| compound | space group | case | functional | remark | magnetic moment [μB/atom] |
|---|---|---|---|---|---|
| FeSeO4 | Pmn21 | - | EV93 | not the ground state | 0.67 |
| Ru2IrRhCo | C2/c | - | DFT (PBEsol) | - | 0.15 |
| Sc3CoCu2 | P4/mmm | - | hybrid DFT (HSE06) | - | 0.08 |
| Ca2MnO4 | - | film, in (010) orientation,, ≈14-Å-thick layer, indices in the ordered crystal's lattice basis | DFT (r2SCAN) | - | 0.43 |
| (100) PbFCl-type NdSF surface | - | film 5.8 angstroms in thickness | HSE12 | - | 1.00 |
| MgMnAu2 | Fm-3m | - | DFT (r2SCAN) | - | 1.07 |
| (100) Sr2MnTeO6 surface | I4/m | film 5.6 angstroms in thickness | hybrid DFT (HSE06) | not the ground state | 0.30 |
| CaIrO3 | R-3 | (0001) surface, 4.8 Å film | hybrid DFT (HSE06) | - | 0.20 |
| FeCo5 | P4/mmm | - | DFT (r2SCAN) | - | 1.97 |
| (11-20) TlCrVI6 surface | P312 | film 3.5 angstroms in thickness | HISS | - | 0.67 |
| ordered PuSe0.5S0.5 | P4/mmm | - | DFT (r2SCAN) | - | 2.87 |
| SmPtSi | I4_1md | - | TASK | - | 1.88 |
| (101) PuIn surface | P4/mmm | film 10.5 angstroms in thickness | DFT (PBEsol) | - | 2.88 |
| LiSr2RuO6 | I4/m | - | hybrid DFT (HSE06) | - | 0.10 |
| CaLaCo4As4 | P4/mmm | - | DFT-LDA | - | 0.29 |
| (101) Ti4NbGa3 surface | I4/mcm | film 11.2 angstroms in thickness | hybrid DFT (HSE06) | - | 0.42 |
| BaCaSrFeO6 | I-4 | - | vdW-DF-cx+SOC | doubtful: the run may have ended in a false, metastable or unconverged electronic or spin state | 0.21 |
| alpha-Sr2VO4 | I4/mmm | (001) surface, 18.9 Å film | rev-vdW-DF2 | doubtful: differences from other cells or methods may come from unequal k-meshes, smearings or other settings | 0.11 |
| (100) Fe2Co3Ni2 surface | C2/m | film 3.8 angstroms in thickness | DFT (PBEsol) | - | 1.79 |
| (10-10) Ti2Mn3Si surface | P6_3/mmc | film 4.1 angstroms in thickness | PBEsol+SOC | - | 0.61 |
| (11-20) Na2TaVSe4 surface | P-6m2 | film 8.6 angstroms in thickness | r2SCAN+D3(BJ)-ATM | - | 0.25 |
| (010) FeCo3Pt surface | P2_1/m | film 7.2 angstroms in thickness | EV93 | - | 1.76 |
| VCrGe2O8 | Imm2 | - | WC | - | 0.25 |
| (100) MnPdNiGa surface | I-4m2 | film 5.7 angstroms in thickness | DFT (r2SCAN) | - | 1.17 |
| (001) FeRh2Al8 surface | Immm | film 10.7 angstroms in thickness | r2SCAN+rVV10 | not the ground state | 0.09 |
| (010) TiMnSb surface | Pnma | film 3.8 angstroms in thickness | DFT (PBEsol) | doubtful | 0.57 |
| (10-10) CsNiI3 surface | P6_3/mmc | film 20.5 angstroms in thickness | hybrid DFT (HSE06) | not the ground state | 0.40 |
| (10-10) FeCo8Ni3 surface | P-31m | film 7.4 angstroms in thickness | optB88-vdW | - | 1.53 |
| (110) CrPd8 surface | I4/mmm | film 11.6 angstroms in thickness | DFT (PBEsol) | not the ground state | 0.26 |
| EuCoGe3 | I4mm | (100) surface, 4.2 Å film | hybrid DFT (HSE06) | doubtful | 1.75 |
| (100) Tm2Ni2Al surface | Immm | film 4.1 angstroms in thickness | DFT (PBEsol) | - | 0.50 |
| (11-20) ZrNb2CrC4 surface | R3m | film 6.3 angstroms in thickness | DFT (PBEsol) | - | 0.00 |